First-principles data

With LAK on r²SCAN geometries, we obtain for an O vacancy (charge +1; the missing O was bonded to 3 Ga; nearest metals Ga at 1.8 Å, Ga at 2.1 Å, Ga at 3.0 Å, Zn at 3.1 Å and Ga at 3.5 Å) in amorphous In-Ga-Zn-O (In:Ga:Zn = 1:4:1) (remark: not checked against measurements; a learned potential made the glass; this form is never the stable one in HSE06) a standard deviation of the whole ESR pattern from In, Ga and H hyperfine splittings of 105.2 mT, a standard deviation of the whole ESR pattern from In, Ga and H hyperfine splittings (without the nucleus that adds most) of 31.6 mT and a participation ratio of the spin (as a share of a cell of about 170 atoms) of 0.033.

With LAK on r²SCAN geometries, we obtain for an O vacancy holding one H (charge 0; as H on metal; the missing O was bonded to 2 In and 1 Ga; nearest metals Ga at 2.0 Å, In at 2.1 Å, In at 2.2 Å, In at 3.2 Å and Zn at 3.3 Å) in amorphous In-Ga-Zn-O (In:Ga:Zn = 1:2:1) (remark: not checked against measurements; a learned potential made the glass; it may ionize in a larger cell; this form is never the stable one in HSE06) a standard deviation of the whole ESR pattern from In, Ga and H hyperfine splittings of 394.2 mT, a standard deviation of the whole ESR pattern from In, Ga and H hyperfine splittings (without the nucleus that adds most) of 104.4 mT and a participation ratio of the spin (as a share of a cell of about 170 atoms) of 0.046.

Calculations on an O vacancy (charge +1) in amorphous Ga-Zn-O with Ga:Zn = 2:1 with LAK on r²SCAN geometries (remark: not checked against measurements; a learned potential made the glass; such forms are almost never the stable ones; some sites may ionize in a larger cell) yield a standard deviation of the whole ESR pattern from In, Ga and H hyperfine splittings (mean over 33 sites) of 82.5 mT, a standard deviation of the whole ESR pattern from In, Ga and H hyperfine splittings (lowest of 33 sites) of 3.4 mT, a standard deviation of the whole ESR pattern from In, Ga and H hyperfine splittings (highest of 33 sites) of 137.2 mT and a scatter (1σ) of the standard deviation of the whole ESR pattern from In, Ga and H hyperfine splittings (over 33 sites) of 32.0 mT.